Calculated properties

| Compound | Symmetry | Functional | Energy of formation [eV/atom] |
|---|---|---|---|
| Pd6HfY | P4/mmm | r²SCAN | -0.90 |
| Mg2Ca3 | P4/mbm | r²SCAN | -0.03 |
| La3OS3 | Pnma | r²SCAN | -2.81 |
| Ga2Ni4LaSr2 | C2/m | r²SCAN | -0.32 |
| (NH3OH)2SiF6·2H2O | C2/c | r2SCAN+rVV10 | -1.46 |
| CrFeRb2F6 | I4/mmm | r2SCAN+U | -2.83 |
| RbK2YV2O8 | P-3m1 | r²SCAN | -2.81 |
| Cd2Mg2RbAs3 | R-3m | r2SCAN+rVV10 | -0.58 |
| Zn3Ni | Pm-3m | r²SCAN | -0.16 |
| K3Tb3PaS8 | R-3m | r2SCAN+rVV10 | -2.13 |
| Ni10ZrSc | Pmmm | r²SCAN | -0.27 |
| Tl2Rb3Br5 | C2/m | r2SCAN+rVV10 | -1.55 |
| Pu3Ca5N8 | R-3m | r²SCAN | -1.36 |
| WSrN3 | C2/m | r²SCAN | -0.80 |
| Nd2Fe2Si2C | C2/m | r²SCAN | -0.54 |
| AgLa2N | Cmcm | r²SCAN | -0.88 |
| In2VTi3 | Cmmm | r²SCAN | -0.17 |
| AuAs2Te | P2/m | r²SCAN | 0.07 |
| Ca3P4O13 | C2/c | r²SCAN | -2.85 |
| FeMnV4 | C2/m | r²SCAN | -0.12 |
| AgPtBa3 | Cmmm | r²SCAN | -0.47 |
| MoW2Te2S4 | P-6m2 | r2SCAN+rVV10 | -0.63 |
| TiCs3Cl6 | C2/c | r2SCAN+U+rVV10 | -2.21 |
| CeNa2O3 | C2/m | r²SCAN | -2.67 |